First-principles data

| formula | system | functional | remark | result |
|---|---|---|---|---|
| 5-layer stack of MoS2 in AbA BcB AbA BcB CbC stacking | sites lettered from the bottom, anions in capitals | optB86b-vdW | not checked against measurements | spacing between the facing atomic planes of layers 1 and 2 (from the bottom) 3.035 Å; spacing between the facing atomic planes of layers 2 and 3 (from the bottom) 3.036 Å; spacing between the facing atomic planes of layers 3 and 4 (from the bottom) 3.036 Å; spacing between the facing atomic planes of layers 4 and 5 (from the bottom) 3.059 Å |
| a 3-layer stack of GaSe in AbbA BccB AbbA stacking | sites lettered from the bottom, anions in capitals | DFT-LDA | not checked against measurements | spacing between the facing atomic planes of layers 1 and 2 (from the bottom) 3.096 Å; spacing between the facing atomic planes of layers 2 and 3 (from the bottom) 3.096 Å |
| 4-layer WSe$_{2}$ with AbA BcB CbC BcB stacking | sites lettered from the bottom, anions in capitals | optB86b-vdW | not checked against measurements | spacing between the facing atomic planes of layers 1 and 2 (from the bottom) 3.199 Å; spacing between the facing atomic planes of layers 2 and 3 (from the bottom) 3.190 Å; spacing between the facing atomic planes of layers 3 and 4 (from the bottom) 3.190 Å |
| 1L-WSe$_{2}$/1L-MoSe$_{2}$/1L-WSe$_{2}$ (AbA CaC AbA) | sites lettered from the bottom, anions in capitals, strained to a common lattice | rev-vdW-DF2 | not checked against measurements | spacing between the facing atomic planes of layers 1 and 2 (from the bottom) 3.173 Å; spacing between the facing atomic planes of layers 2 and 3 (from the bottom) 3.173 Å |
| 6-layer stack of BN in Ab Bc Ab Bc Ab Bc stacking | sites lettered from the bottom, anions in capitals | DFT-LDA | not checked against measurements | spacing between the facing atomic planes of layers 1 and 2 (from the bottom) 3.226 Å; spacing between the facing atomic planes of layers 2 and 3 (from the bottom) 3.228 Å; spacing between the facing atomic planes of layers 3 and 4 (from the bottom) 3.228 Å; spacing between the facing atomic planes of layers 4 and 5 (from the bottom) 3.228 Å; spacing between the facing atomic planes of layers 5 and 6 (from the bottom) 3.224 Å |
| a 4-layer stack of MoSe2 in AbA BcB CaC AbA stacking | sites lettered from the bottom, anions in capitals | DFT-LDA | not checked against measurements | spacing between the facing atomic planes of layers 1 and 2 (from the bottom) 3.039 Å; spacing between the facing atomic planes of layers 2 and 3 (from the bottom) 3.044 Å; spacing between the facing atomic planes of layers 3 and 4 (from the bottom) 3.040 Å |
| a 5-layer stack of WS2 in AbA BcB CaC BcB AbA stacking | sites lettered from the bottom, anions in capitals | rev-vdW-DF2 | not checked against measurements | spacing between the facing atomic planes of layers 1 and 2 (from the bottom) 3.051 Å; spacing between the facing atomic planes of layers 2 and 3 (from the bottom) 3.050 Å; spacing between the facing atomic planes of layers 3 and 4 (from the bottom) 3.050 Å; spacing between the facing atomic planes of layers 4 and 5 (from the bottom) 3.051 Å |
| 1L-WS$_{2}$/1L-MoS$_{2}$/1L-WS$_{2}$ (AbA CaC AbA) | sites lettered from the bottom, anions in capitals, strained to a common lattice | r2SCAN+rVV10 | not checked against measurements | spacing between the facing atomic planes of layers 1 and 2 (from the bottom) 3.121 Å; spacing between the facing atomic planes of layers 2 and 3 (from the bottom) 3.121 Å |